Simulation summary

Task: estimate the PBE result for Co2GeSi (space group P21) (+0.5% uniaxial strain along [010]).
Answer: maximum distance from Si to its first-shell neighbors 2.847 Å and strain averaged over the two transverse directions -0.152 %

Task: estimate the PBEsol result for MoTa (space group Cmmm).
Answer: average volume per atom 16.4 Å³/atom

Q: What does PBE give for AlGaInP3 (space group Cm) (at 2 GPa)?
A: The electron effective mass is 0.36 m₀.

Q: What does AM05 give for WTa2HfC4 (space group R3m)?
A: The density of states N(E) averaged over approximately E_F ± 0.4 eV is 0.309 states/eV per atom.